Simulation summary

crystal, space group, functional, formation energy [eV per atom]
CoNi2P2, R-3m, r2SCAN+rVV10, -0.41